DFT results

triclinic C14H14N4O6 in P-1, #2 by evGW@r2SCAN -> calculated VBM–CBM gap 5.47 eV
monoclinic Co4PtNi3 in C2/m, #12, -1.5% biaxial strain parallel to (100) by EAM (force field) -> E_strained − E_unstrained 5.924 meV atom⁻¹, mean in-plane stress (negative in compression) -5.809 GPa
K2SrZn2Se3S in P-1 by HSE06 -> total energy with respect to the Cm-ordered phase -10.04 meV atom⁻¹
orthorhombic ordered Sn0.2Ge0.8Se in Immm, #71, uniaxially strained by -1% along [001] by SOGGA11 -> cell volume per atom 21.7 A^3/atom
beta-Li3TaO4 in C2/c, #15, uniaxial strain ∥ [001]: +2%, transverse dimensions constant by MACE-MPA-0 (machine-learned potential) -> E_strained − E_unstrained 2.428 meV atom⁻¹, σ (uniaxial, tension positive) 3.859 GPa
orthorhombic Zn7S3Se4 in Imm2, #44 by PBEsol -> hole effective mass (harmonic mean over directions) 0.302 mₑ
orthorhombic SnPb2TeO4Br2 in Amm2, #38, +2.4% biaxial strain parallel to (100) by PET-OMat-S (machine-learned potential) -> cell volume per atom 21.9 A^3/atom
Ta3NbO10 in P1, +1.5% uniaxial strain along [100] by PBEsol -> cell volume per atom 12.1 A^3/atom
monoclinic PbTi3O7 in P21/m, #11, uniaxial strain ∥ [100]: -3%, transverse dimensions constant by N12 -> calculated lowest direct bandgap 2.244 eV
L10 NiFe in P4/mmm, +1.12% shear strain between [100] and [001] by rev-vdW-DF2+SOC -> DOS near EF (about ±0.2 eV) 0.645 states/eV per atom, maximum spin magnetic moment on a single atom 2.493 Bohr magnetons, largest absolute orbital contribution to an atom's magnetic moment 0.047 Bohr magnetons [experiment: unstrained Fe0.5Ni0.5 (alloy, Fm-3m): ordered moment 2.6 μB (for Fe, neutron diffraction and magnetometry)]
trigonal RbCrTe2O8 in P-3, #147 by mBJ -> net magnetization 0.25 μB per atom
tetragonal La2TiZnSb2O2 in P-4m2, #115 by HSE06 -> DOS near EF (about ±0.2 eV) 0.417 states/eV per atom, G_VRH 37.49 GPa, VRH Young's modulus 95.95 GPa, C11 142.2 GPa, C12 47.95 GPa, C13 51.39 GPa
rhombohedral Cd2Zn5Se7 in R3m, #160 by OFR2 -> calculated lowest direct bandgap 0.963 eV
tetragonal BaMgAg in P4/nmm, #129 by r²SCAN -> DOS near EF (about ±0.2 eV) 0.786 states/eV per atom, G_VRH 4.96 GPa, VRH Young's modulus 13.82 GPa, C11 30.95 GPa, C12 19.99 GPa, C13 20.47 GPa
orthorhombic NiPtGe4 in P21212, #18 by HSE06 -> formation energy from the elements -0.27 eV/atom
monoclinic NaBiHf2O6 in C2/m, #12, same cell size and shape as NaBiTi2O6 by PBEsol -> conduction-band effective mass 1.37 mₑ
orthorhombic VRuCoNi in Pmmm, #47 by PBEsol+DMFT -> maximum long-time d-shell magnetic moment in the paramagnetic phase 0.515 Bohr magnetons, maximum short-time (τ = 0) d-shell moment 1.853 Bohr magnetons, effective mass enhancement 1.662
W3TaS2Se4Te2 in P3m1, P3m1 order with 4% unlike pairs by r2SCAN+D3(BJ) -> ρ_calc 8.877 g/cm^3, average distance from each atom to its closest neighbor 2.552 angstrom, a-axis length 3.357 angstrom, unit-cell edge length c 52.43 angstrom
Ba4PtLi in C2/m by PBEsol -> DOS near EF (about ±0.2 eV) 0.857 states/eV per atom
orthorhombic ZrNb3Si2 in Fmm2, #42 by r²SCAN -> cell volume per atom 16.9 A^3/atom
tetragonal ordered ScRh2Sn0.5Ge0.5 in P4/nmm, #129 by PET-OMat-S (machine-learned potential) -> bulk elastic modulus 159 GPa
Cr3Re4 in I4/mmm, +2.25% shear strain between [100] and [001] by r²SCAN -> DOS near EF (about ±0.2 eV) 0.962 states/eV per atom, E_strained − E_unstrained 3.101 meV atom⁻¹, shear component of the stress tensor 3.345 GPa
tetragonal AuIn2AsS2 in I-4m2, #119 by PBEsol -> calculated VBM–CBM gap 0.00 eV
Na2ZnSnSe4 in I-42m, at 4 GPa by revTPSS -> hole effective mass (harmonic mean over directions) 0.540 mₑ